First-principles data

Compound; Symmetry; Functional; Bulk modulus [GPa]
NaMn₅Al₄Si₅O₂₀(AsO₄); I4̄c2; r²SCAN+U; 168
tolovkite (IrSbS); P213; r²SCAN+rVV10; 158
inverse spinel MgIn₂S₄; Imma; r²SCAN+rVV10; 77
Ba4SnGe; P21/m; r2SCAN; 22